Calculated properties

aminated monoclinic HfO2(001), with 3.8 bridging NH2 and 3.8 bridging OH per nm², then modified (NH2 replaced by Cl: 0.9 per nm²), recoil ejection of HfCl from the surface, simulated at 0 K in a 1.06 nm² cell, one trajectory: HfCl (5 Hf-O bonds to the surface, Hf 2.54 Å below the highest atom) kicked as a whole along the outward normal with 17.14 eV, the departing fragment being the kicked atoms plus any ligands held on them, less any that have broken away by r²SCAN molecular dynamics (remark: may be off, as the trajectory didn't conserve energy well) -> sphere-integrated spin magnetization of the escaping fragment at 119.8 fs 0.00 μ_B, sphere-integrated spin magnetization of the escaping fragment at 142.3 fs 0.00 μ_B, sphere-integrated spin magnetization of the escaping fragment at 167.8 fs 0.00 μ_B, sphere-integrated spin magnetization of the escaping fragment at 194.8 fs 0.00 μ_B, sphere-integrated spin magnetization of the escaping fragment at 221.8 fs 0.00 μ_B, sphere-integrated spin magnetization of the escaping fragment at 251.8 fs 0.00 μ_B